First-principles data

PbSn2Te3 (space group Immm), (010) surface, 6.3 Å film by SCAN+rVV10 (remark: doubtful: it includes the strain energy of another functional's geometry) => E_surf 0.24 J/m²